Compound & Space group & System & Functional & Ionisation energy [eV] & measured \\
\hline
body-centered tetragonal ZnO & - & (100) facet, film thickness 5.6 Å & HSE06@PBE & 7.00 & ZnO (P63mc): ionisation energy 7.47 eV \\
BiSbTe3 & - & neutral Bi-on-Sb antisite in a sheet, 20 atoms per supercell & DFT (PBEsol) & 5.19 & - \\
In2GaAlN4 & P3m1 & (11-20) facet, film thickness 6.7 Å & TPSS & 5.40 & - \\
HfZrS4 & C2/m & ultrathin sheet, 1 monolayer & r²SCAN+D3(BJ) & 6.74 & - \\